Simulation summary

Task: estimate the optB86b-vdW result for LuOCl (space group R-3m).
Answer: mass density 6.85 g/cm³ and energy relative to competing phases -107 meV/atom

Measurements on HgBr (I4/mmm) find a density of 7.51 g/cm³.
Task: estimate the optB86b-vdW result for HgBr (space group R-3m).
Answer: mass density 6.22 g/cm³

Task: estimate the r2SCAN+rVV10 result for LaTh3C8 (space group C2).
Answer: mass density 8.12 g/cm³, energy relative to competing phases 5 meV/atom, cohesive energy 7.46 eV per atom and N(EF) 0.31 per eV per atom

Q: What does DFT-r2SCAN give for Cs2Y2(SeO5)(SeO4)2 (space group C2/c)?
A: The mass density is 4.02 g/cm³, the energy relative to competing phases is 96 meV/atom and the cohesive energy is 4.48 eV per atom.

Q: What does DFT-r2SCAN give for Ti5Ru6Sb3 (space group R3m)?
A: The mass density is 8.53 g/cm³, the energy relative to competing phases is 64 meV/atom, the cohesive energy is 5.55 eV per atom and the N(EF) is 0.51 per eV per atom.

Task: estimate the r2SCAN+rVV10 result for CsBiCdCl6 (space group P312).
Answer: mass density 3.50 g/cm³, energy relative to competing phases 36 meV/atom and cohesive energy 2.95 eV per atom

As measured, NaBeAs (P63/mmc) has a density of 3.16 g/cm³ (Ni2In type, directly measured density).
Task: estimate the r2SCAN+rVV10 result for NaBeAs (space group P63/mmc).
Answer: mass density 3.21 g/cm³, energy relative to competing phases -128 meV/atom and cohesive energy 3.22 eV per atom

Task: estimate the rev-vdW-DF2 result for MgIBr (space group R3m).
Answer: mass density 4.18 g/cm³ and energy relative to competing phases 22 meV/atom

Q: What does r2SCAN+rVV10 give for LiZr2Ni3Bi3 (space group Imm2)?
A: The mass density is 9.39 g/cm³ and the cohesive energy is 4.50 eV per atom.

Task: estimate the DFT-r2SCAN result for SnWO4 (space group Cc).
Answer: mass density 7.36 g/cm³, energy relative to competing phases 5 meV/atom and cohesive energy 5.78 eV per atom

Task: estimate the DFT-r2SCAN result for Li4NH (space group P3m1).
Answer: mass density 1.08 g/cm³ and energy relative to competing phases 72 meV/atom

Task: estimate the r2SCAN+D4 result for GeBr2 (space group P-3m1).
Answer: mass density 4.34 g/cm³ and energy relative to competing phases 27 meV/atom

Q: What does r2SCAN+rVV10 give for K2AuBi (space group Cmcm)?
A: The mass density is 5.87 g/cm³, the energy relative to competing phases is -36 meV/atom and the cohesive energy is 2.54 eV per atom.

Measurements on Ag5SbS4 (Cmc21) find a density of 6.3 g/cm³ (stephanite, single crystal, X-ray density, X-ray diffraction).
Task: estimate the DFT-r2SCAN result for stephanite (Ag5SbS4).
Answer: mass density 6.17 g/cm³, energy relative to competing phases 9 meV/atom and cohesive energy 3.04 eV per atom

Q: What does r2SCAN+rVV10 give for KCaH3 (space group Pnma)?
A: The mass density is 1.58 g/cm³, the energy relative to competing phases is 41 meV/atom and the cohesive energy is 2.53 eV per atom.

Task: estimate the optB86b-vdW result for MoSeBr (space group F-43m).
Answer: mass density 6.46 g/cm³ and energy relative to competing phases 32 meV/atom

Task: estimate the DFT-r2SCAN result for PbMo2O6 (space group P4/mmm).
Answer: mass density 6.95 g/cm³, energy relative to competing phases 75 meV/atom, cohesive energy 5.40 eV per atom and N(EF) 0.26 per eV per atom

When NiSb2 (Pnnm) is measured, the density is 8.01 g/cm³ (marcasite, from X-ray cell).
Task: estimate the DFT-r2SCAN result for marcasite-type NiSb2.
Answer: mass density 7.92 g/cm³, energy relative to competing phases -22 meV/atom, cohesive energy 3.44 eV per atom and N(EF) 0.42 per eV per atom

Q: What does DFT-r2SCAN give for CsInF2 (space group C2/c)?
A: The mass density is 4.83 g/cm³, the energy relative to competing phases is 101 meV/atom and the cohesive energy is 3.59 eV per atom.

Task: estimate the DFT-r2SCAN result for CsCl-type MgPd.
Answer: mass density 6.86 g/cm³ and N(EF) 0.41 per eV per atom

Q: What does DFT-r2SCAN give for Ca3Rh8B6 (space group Fmmm)?
A: The mass density is 7.36 g/cm³, the energy relative to competing phases is -4 meV/atom, the cohesive energy is 5.81 eV per atom and the N(EF) is 0.27 per eV per atom.

Experimentally, BeTe (F-43m) has a cohesive energy of 661 kJ/mol (heats of formation). Experimentally, BeTe (zincblende, F-43m) has a density of 5.09 g/cm³ (calculated density).
Q: What does DFT-r2SCAN give for BeTe (space group P63mc)?
A: The mass density is 5.01 g/cm³, the energy relative to competing phases is -463 meV/atom and the cohesive energy is 3.50 eV per atom.

Q: What does DFT-r2SCAN give for NaHg (space group Fd-3m)?
A: The mass density is 7.83 g/cm³, the energy relative to competing phases is 24 meV/atom, the cohesive energy is 1.01 eV per atom and the N(EF) is 0.37 per eV per atom.

Task: estimate the DFT-r2SCAN result for Tl3VO4 (space group Imm2).
Answer: mass density 7.68 g/cm³, energy relative to competing phases -35 meV/atom and cohesive energy 4.46 eV per atom

Q: What does DFT-r2SCAN give for PdBiSb (space group P213)?
A: The mass density is 9.86 g/cm³, the energy relative to competing phases is 25 meV/atom, the cohesive energy is 3.24 eV per atom and the N(EF) is 0.35 per eV per atom.

Task: estimate the DFT-r2SCAN result for Li2RuF (space group R-3m).
Answer: mass density 5.19 g/cm³, energy relative to competing phases 152 meV/atom and N(EF) 0.30 per eV per atom

Task: estimate the r2SCAN+rVV10 result for Sr3H3I2Br (space group P4/nmm).
Answer: mass density 4.52 g/cm³ and cohesive energy 3.38 eV per atom

Q: What does DFT-r2SCAN give for Mg3CuAl5 (space group P-3m1)?
A: The mass density is 2.87 g/cm³, the cohesive energy is 3.06 eV per atom and the N(EF) is 0.367 per eV per atom.

Task: estimate the DFT-r2SCAN result for Ti2H5 (space group R-3m).
Answer: mass density 3.84 g/cm³, cohesive energy 3.37 eV per atom and N(EF) 0.376 per eV per atom

Task: estimate the DFT-r2SCAN result for HfTlPb (space group P4/nmm).
Answer: mass density 12.71 g/cm³, energy relative to competing phases 143 meV/atom, cohesive energy 3.69 eV per atom and N(EF) 0.54 per eV per atom

Q: What does rev-vdW-DF2 give for Sr3N (space group P63/mcm)?
A: The mass density is 3.19 g/cm³, the energy relative to competing phases is 18 meV/atom and the N(EF) is 0.59 per eV per atom.

Q: What does DFT-r2SCAN give for Dy2AlSi2 (space group Immm)?
A: The mass density is 6.72 g/cm³, the energy relative to competing phases is -15 meV/atom and the N(EF) is 0.43 per eV per atom.